DFT results

r2SCAN gives the (101) facet of SrMg₂InGe [No. 107] (outermost layer a half-occupied layer of Sr, subsurface Mg) a work function of 2.8 eV. r²SCAN with HSE06 band edges predicts that a Na vacancy defect in RbNaZn₂P₂ [No. 164] (in the growth that favours it most) has a formation energy with Fermi level at valence band top (charge 0) of 1.44 eV and a formation energy with Fermi level at valence band top (charge -1) of 1.48 eV. r2SCAN gives a disordered solid solution of BiVₓAs₁₋ₓO₄ (x = 0.5) [No. 88] a mixing energy of -1.3 meV/atom, an interaction parameter of -0.030 eV per shared site, a density of 7.33 g/cm³ and a volume above Vegard's law of 0.0 %. r²SCAN+rVV10 predicts that the (111) surface of simple cubic Bi [Pm-3m] (ending in half a plane of Bi over Bi) has an outer atoms move out from slab middle (Bi) of -0.10 Å.